Within GW (G0W0@PBE), K2S [Fm-3m] is found to have a calculated band gap of 4.22 eV.

lithium magnesium nitride [No. 216] was studied in PBEsol, where its density equals 2.456 g/cm³, its mean distance to the nearest neighbour equals 2.150 Å, its lattice constant a equals 4.965 Å and its mean distance from the Mg site to its 4 nearest neighbours equals 2.150 Å. In experiments on it, a = 4.97 Å (filled zincblende). In experiments on LiMgN (antifluorite type), the density is 2.41 g/cm³.

Ba2ZnN2 [No. 139] was studied in r2SCAN, where its calculated smallest direct gap equals 0.768 eV.

Within PBE, TaW2Ti [No. 47] is found to have a density of states within about 0.2 eV of the Fermi level of 1.229 states/eV per atom and a mean Fermi velocity of 4.538 10⁵ m/s.

PbCdSe2 [No. 166] was studied in LDA, where its bulk modulus equals 67 GPa.

SnO2 [P-3m1] was studied in PBE+D3(BJ), where its elastic constant C33 equals 33.73 GPa, its elastic constant C44 equals 7.53 GPa and its Poisson's ratio (Hill average) equals 0.262. As measured, SnO2 (rutile, P42/mnm) has a Poisson's ratio of 0.294 (298 K, Hill average from single-crystal constants, ultrasonic pulse).

B3N2P [No. 119] was studied in PBE, where its elastic Debye temperature equals 1439 K.

TiNbN2 [No. 187] was studied in r2SCAN, where its elastic Debye temperature equals 786.0 K.